Calculated properties

LAK on r2SCAN geometries gives a Zn atom (bonded to 4 O; 3.44 Å from the defect) at an O vacancy (charge 0; the missing O was bonded to 3 In; nearest metals In at 1.7 Å, In at 1.9 Å, In at 2.0 Å, Zn at 3.1 Å and Zn at 3.4 Å) in underdense amorphous InGaZnO4 of density 4.75 g/cm³ (remark: such values missed their lab check; a learned potential made the glass) a quadrupole coupling C_Q of ⁶⁷Zn of -5.3 MHz. TASK on r2SCAN geometries gives In2O3 (Ia-3) doped on In sites at an atomic ratio Ti/(Ti + In) = 6.25% (1.9×10²¹ cm⁻³) (periodic array of neutral dopants, site beside 6 O, at the undoped r2SCAN lattice, site symmetry 2, no spin-orbit coupling) (remark: not checked against measurements; another form is close in energy, and other methods may prefer it; dopant states pin the Fermi level, so the carrier count is an estimate) a Fermi level above the conduction band edge (undoped host with as many electrons in rigid bands) of 1.422 eV and a density of states at the Fermi level (undoped host with as many electrons in rigid bands) of 2.1e+21 per eV per cm³. harmonic transition-state theory on r2SCAN+rVV10//rev-vdW-DF2 predicts that the elementary step PF2* + * → PF* + F* on Ru(0001) (remark: the same calculation in rev-vdW-DF2 missed its lab check on barriers) has a log10 of the forward rate constant in s⁻¹ (200 °C) of 5.6, a log10 of the forward rate constant in s⁻¹ (300 °C) of 6.9, a log10 of the forward rate constant in s⁻¹ (400 °C) of 7.8 and a log10 of the backward rate constant in s⁻¹ (300 °C, per site at unit coverages) of 4.1. RPBE predicts that MeSH adsorbed on bare TiN(100) (coverage 0.86 per nm², intact) (remark: the same calculation in r2SCAN+rVV10 missed its lab check) has an adsorption energy (negative if bound) of -0.13 eV. transition-state theory on r2SCAN+rVV10 (no better than guessing on published processes) predicts that the initial uptake of GaCl3 with no inhibitor on bare TiN(100) versus amorphous SiO2 with 4.1 OH per nm² (precursor at 10 Pa) (remark: this method missed its lab check on sticking probabilities; first steps on ideal surfaces, not a film's selectivity; one patch of a glass that a learned potential made; the slab has a lower form; this approach missed its lab check on selectivity; uptake on TiN(100) may be too high) has a log10 of the uptake rate on TiN(100) over that on SiO2 (150 °C) of 0.0, a log10 of the uptake rate on TiN(100) over that on SiO2 (250 °C) of 0.1 and a log10 of the uptake rate on TiN(100) over that on SiO2 (350 °C) of 0.4. optB88-vdW//rev-vdW-DF2 gives SiBrI surface species on a NbSi2(10-12) slab with silicon termination (remark: the same calculation in rev-vdW-DF2 missed its lab check; some starts fell apart, so it may be short-lived) a formation energy (against HBr(g), SiH4(g), HI(g) and H2(g)) of -2.37 eV. rev-vdW-DF2 gives Co(PF3) surface species on a CoSi2(111) slab with silicon termination a net Bader charge on the adsorbate of -0.30 e, a work function change on adsorption (one adsorbate per 1.12 nm²) of 0.24 eV and a highest harmonic wavenumber of the adsorbate of 822 cm-1. HSE06 hybrid DFT predicts that Cu on Si's site in α-quartz SiO2 (P3221) (charge 0, spin 3/2, about C2 symmetry, nucleus: Si with 4 O at 1.61 to 1.63 Å, 3.11 Å from the atom with the most spin, mean of 2 alike, the lower in isotropic coupling's size of 2 such) (remark: the isotropic part lacks core polarization) has a principal ²⁹Si hyperfine value (smallest in size) of 1.03 MHz, a principal ²⁹Si hyperfine value (middle in size) of -1.36 MHz and a principal ²⁹Si hyperfine value (largest in size) of 1.55 MHz. harmonic transition-state theory on optB88-vdW//rev-vdW-DF2 gives the reaction Rh(MeCp)(chd)* → Rh(cyclo[CH2CHCHCHCHCH])(MeCp)* + H* on Rh(111) (chd: 1,3-cyclohexadiene) (remark: the same calculation in rev-vdW-DF2 missed its lab check on barriers) a log10 of the forward rate constant in s⁻¹ (200 °C) of 6.1, a log10 of the forward rate constant in s⁻¹ (300 °C) of 7.3, a log10 of the forward rate constant in s⁻¹ (400 °C) of 8.1, a log10 of the backward rate constant in s⁻¹ (300 °C, per site at unit coverages) of -11.9 and a log10 of the reaction probability per collision from the gas (300 °C) of 0.0. r2SCAN+rVV10 gives the Hf0.5Zr0.5O2 (010) surface (monoclinic, bulk space group P21/c) (with water at a chemical potential of -1.0 eV from a free molecule's energy at 0 K, lowest termination found) (remark: this method missed its lab check) a surface energy of 1.04 J/m². PBEsol ΔSCF on r2SCAN+rVV10 geometries gives a C atom (in CH3N; bonded to 3 H and N) of the adsorbed product of the step NMe2* → NMe* + CH3* (earlier: NMe2 is adsorbed alone) on pristine Ir(111) (coverage 0.98 per nm²) (remark: its lab check passed, but had no case like this; the product may have lower forms) a core-level C 1s binding energy (from the Fermi level, calibrated to one measured line) of 284.98 eV. r2SCAN+rVV10 predicts that AlMe2Cl adsorbed on amorphous HfO2 with 6.7 F per nm² (coverage 0.84 per nm², intact) (remark: one small patch, and a learned potential made the glass; the surface is metastable, as it has a lower form) has a deformation energy of the surface of 0.62 eV, a deformation energy of the adsorbate of 0.69 eV, an interaction energy of the deformed adsorbate and surface of -3.34 eV and a nonlocal dispersion term of the adsorption energy of -0.48 eV. r2SCAN+rVV10 gives the Ru/o-Hf0.5Zr0.5O2/Ru stack in short circuit ((111)-oriented Pca2_1 film, (0001)-oriented metal) (6 cation planes thick, ordered alloy, hcp Ru strained to fit the film, abrupt single-domain model, polarization counted from cubic fluorite, with 1/4 O removed for each outermost cation at its top interface, polarized toward the top interface) (remark: not checked against measurements) an out-of-plane polarization in the film's middle as a share of the bulk's of 104 %. r2SCAN ΔSCF predicts that an O atom (neighbours In at 2.09 Å (which has 4 O), Zn at 2.22 Å (5 O), In at 2.22 Å (5 O), In at 2.28 Å (6 O)) in amorphous 4:1:1 indium-gallium-zinc oxide (defect-free, quenched sample 4) (remark: not checked against measurements; a learned potential made the glass) has a core-level O 1s binding-energy shift (relative to its element's mean in the defect-free film) of 0.40 eV. r2SCAN+rVV10 gives the reaction PH2* + H* → PH* + H2(g) (elimination from an adsorbed fragment; the group's H leaves with the other site's H, and its P atom bonds to that site) at neighbouring atoms of two dimers in one row (Ge-PH2 and Ge-H) on otherwise hydrogen-terminated Si(001) 2x1 surface (2.36 nm² cell) a length of the new P-Ge bond in the product of 2.47 Å. ωB97M-V/SMD//B3LYP-D4 gives TS1 for Si-O hydrolysis of SiF3-OSiF3 (SiO2 cluster model) in water (3 further explicit waters, in pure water, associative path; at this point: Si-O forms) a Si-O Wiberg bond order (bond to the leaving group) of 0.71, an intrinsic atomic orbital charge on the central Si of 2.13 e, an intrinsic atomic orbital charge on the leaving O of -1.02 e and a Si-O Wiberg bond order (forming bond) of 0.13.